DFT results

- near-interfacial V_O defect with one H atom added, a-SiO₂ on a-InGaZnO₄, at a depth of 5.6 Å in amorphous SiO₂ from interface 1: hybrid DFT (HSE06) (remark: one site in one model; the passivant doesn't stay bonded at the defect; an unsure charge correction; its depth differs with its charge; not checked against measurements) binding energy of H relative to interstitial H at 4.1 Å into the amorphous SiO₂, positive for bound, EF at the a-InGaZnO₄ VBM 0.78 eV
- O vacancy with added H near the interface of SiO2 on the polar faces of 4H-SiC, 0.9 Å into a-SiO₂ from interface 1, SiO₂/4H-SiC(0001) (Si face): hybrid DFT (HSE06) (remark: one site in one model; not checked against measurements) binding energy (positive if bound) relative to interstitial H 4.1 Å into the amorphous SiO2 (Fermi level at the VBM of 4H-SiC) 0.30 eV, binding energy (positive if bound) relative to interstitial H 4.1 Å into the amorphous SiO2 (Fermi level at mid-gap of 4H-SiC) 1.00 eV